Computed values

Within r2SCAN + dilute-defect thermodynamics, an additional atom of zirconium in Al3Zr4 (P6/mmm) (in an Al site, the original Al pushed off it) (remark: not checked against measurements) is found to have a low-T effective defect formation energy, E_f^eff, for the on-stoichiometry crystal of 5.03 eV.

Within PBEsol + dilute-defect thermodynamics, an additional atom of molybdenum in trimolybdenum silicide (Pm-3n) (in a Si site, the original Si pushed off it) (remark: not checked against measurements) is found to have a low-T effective defect formation energy, E_f^eff, for the on-stoichiometry crystal of 7.90 eV.

An additional atom of zirconium in AlZr3 (Pm-3m) (in an Al site, the original Al pushed off it) was studied in PBEsol + dilute-defect thermodynamics (remark: not checked against measurements; a host atom left its site as it relaxed), where its low-T effective defect formation energy, E_f^eff, for the on-stoichiometry crystal equals 4.46 eV.